{"formula": "a-InGaZnO4", "case": "O atom (bonded to 2 In, 1 Ga and 1 Zn; 2.50 Å from the defect) at an O vacancy holding two H (charge 0; as two H on metals; the missing O was bonded to 2 In, 1 Ga and 1 Zn; nearest metals Ga at 2.1 Å, In at 2.2 Å, Zn at 2.3 Å, In at 2.5 Å and Zn at 3.2 Å)", "xc": "DFT-r2SCAN", "remark": "not checked against measurements; a learned potential made the glass; with the core hole its sign may differ", "initial-state O 1s core-level binding energy shift relative to the O average in the defect-free film [eV]": 0.24, "initial-state ΔBE(O 1s) vs. the same atom without the defect [eV]": 0.03}